Within r2SCAN with hybrid band edges, a GaN channel with an amorphous Dy0.7Hf0.3O1.2N0.3 dielectric (remark: a learned potential made the glass; this method failed a lab check: barrier for electrons; 4f levels left out) is found to have a conduction band offset (Dy0.7Hf0.3O1.2N0.3 relative to GaN) of 1.191 eV.
the cubic ScAl3(110)/orthorhombic Rh2S3(100) interface was studied in r2SCAN+rVV10 with HSE06 band edges (remark: this method failed a lab check: a barrier's change between two metals on one substrate), where its φBn equals 0.47 eV and its φBp equals 0.67 eV.
the Ta2O5(110)–Sn(100) interface was studied in r2SCAN+rVV10 with HSE06 band edges, where its φBn equals 1.75 eV.
a Si3Ge channel with an amorphous Ta0.6La0.4O2.1 dielectric was studied in r2SCAN with hybrid band edges (remark: a learned potential made the glass; this method failed its lab check), where its conduction band offset (Ta0.6La0.4O2.1 relative to Si3Ge) equals 1.637 eV and its valence band offset (hole barrier) equals 3.313 eV.
Pb(111) on Al2O3(100) (β-gallia structure) was studied in r2SCAN+rVV10 with HSE06 band edges, where its φBn equals 2.47 eV.
Within r2SCAN+rVV10 with HSE06 band edges, P63/mmc Hf(0001) on Pm-3m SrMnO3(111) (remark: this method failed a lab check: a barrier's change between two metals on one substrate) is found to have a φBn of 0.03 eV and a φBp of 1.92 eV.
Fm-3m Ir(110) on P63mc AlN(11-20) was studied in r2SCAN+rVV10 with HSE06 band edges (remark: this method failed a lab check: a barrier's change between two metals on one substrate), where its φBn equals 3.14 eV and its φBp equals 2.51 eV.
Within r2SCAN with HSE06 band edges, In on InP(110) (remark: this method failed a lab check: a barrier's change between two contacts on one III–V crystal; this method failed a lab check: a barrier's change between two nitrides or other such compounds on Si or Ge) is found to have a φBn of 0.45 eV and a φBp of 0.88 eV. When In on InP is measured, the Schottky barrier for electrons is 0.35 eV (single crystal, (110) face, n-type, clean UHV-cleaved surface, I-V).
the Li2O(111)–Pt(001) interface was studied in r2SCAN+rVV10 with HSE06 band edges, where its φBn equals 4.63 eV.
Sc on InGaP2(110) was studied in r2SCAN with HSE06 band edges (remark: this method failed a lab check: a barrier's change between two contacts on one III–V crystal; this method failed a lab check: a barrier's change between two nitrides or other such compounds on Si or Ge), where its φBn equals 0.82 eV and its φBp equals 0.91 eV.
Within r2SCAN+rVV10 with HSE06 band edges, P63/mmc Co(0001) on Pbcn AlTaO4(010) (remark: this method failed a lab check: a barrier's change between two metals on one substrate) is found to have a φBn of 1.27 eV and a φBp of 3.71 eV.
Within r2SCAN with HSE06 band edges, α-Ga2O3(0001) covered by BeCu (remark: this method failed its lab check) is found to have a φBn of -0.08 eV and a φBp of 4.71 eV.
Within r2SCAN+rVV10 with HSE06 band edges, the Sr2TiO4(001)–Pd(111) interface is found to have a φBn of 1.49 eV.
Within r2SCAN+rVV10 with HSE06 band edges, Pd(001) on MgGa2O4(001) (spinel structure) is found to have a φBn of 1.90 eV.
Within r2SCAN with HSE06 band edges, GaAs(110) covered by Yb (remark: this method failed a lab check: a barrier's change between two contacts on one III–V crystal; this method failed a lab check: a barrier's change between two nitrides or other such compounds on Si or Ge) is found to have a φBn of 0.41 eV and a φBp of 0.82 eV. Experimentally, Yb on GaAs has a Schottky barrier for electrons of 0.67 eV (film, 1e+16 carriers per cm³, MOCVD-grown GaAs, metal deposited in UHV, I-V).
Within r2SCAN+rVV10 with HSE06 band edges, P63/mmc Zr(0001) on R-3 NaBiO3(0001) (remark: this method failed a lab check: a barrier's change between two metals on one substrate) is found to have a φBn of -0.79 eV and a φBp of 3.42 eV.
4H-SiC(0001) covered by Mg3La was studied in r2SCAN with HSE06 band edges (remark: this method failed its lab check), where its φBn equals 1.16 eV and its φBp equals 1.97 eV.
the cubic Pd(100)/tetragonal Cu2CdSnTe4(001) interface was studied in r2SCAN+rVV10 with HSE06 band edges (remark: this method failed a lab check: a barrier's change between two metals on one substrate), where its φBn equals 0.34 eV and its φBp equals 0.17 eV.
the rhombohedral NiS(02-21)/cubic LiAlGe(110) interface was studied in r2SCAN+rVV10 with HSE06 band edges (remark: this method failed a lab check: a barrier's change between two metals on one substrate), where its φBn equals 0.31 eV and its φBp equals 0.02 eV.
Within r2SCAN+rVV10 with HSE06 band edges, the cubic HfB12(100)/orthorhombic ZnSiN2(010) interface (remark: this method failed a lab check: a barrier's change between two metals on one substrate) is found to have a φBn of 1.95 eV and a φBp of 2.93 eV.
CdTe(001) covered by W5Si3 was studied in r2SCAN with HSE06 band edges (remark: this method failed its lab check), where its φBn equals 0.08 eV and its φBp equals 1.16 eV.
Within r2SCAN with HSE06 band edges, GaN(0001) covered by ScIr2 (remark: this method failed its lab check) is found to have a φBn of 0.81 eV and a φBp of 2.34 eV.
Within r2SCAN with HSE06 band edges, 6H-SiC(000-1) covered by Ag (remark: this method failed its lab check) is found to have a φBn of 0.93 eV and a φBp of 1.97 eV. Experiment gives Ag on SiC (6H) a Schottky barrier for electrons of 1.5 eV (n-type, interface layer suspected, C-V) and a Schottky barrier for holes of 1.15 eV (p-type, photoresponse).
Within r2SCAN with HSE06 band edges, NbS on 4H-SiC(000-1) (remark: this method failed its lab check) is found to have a φBn of 1.64 eV and a φBp of 1.50 eV.